We ran r²SCAN-D4 on Cd(bipyridine)[Pt(CN)4] and found that its binding energy E$_{b}$ of adsorbed SO$_{2}$ is 62.3 kJ mol⁻¹, its binding energy E$_{b}$ of adsorbed N$_{2}$O is 28.8 kJ mol⁻¹, its mass density (ρ) is 1.35 g/cm³ and its maximum free sphere diameter D$_{f}$ is 4.2 Å.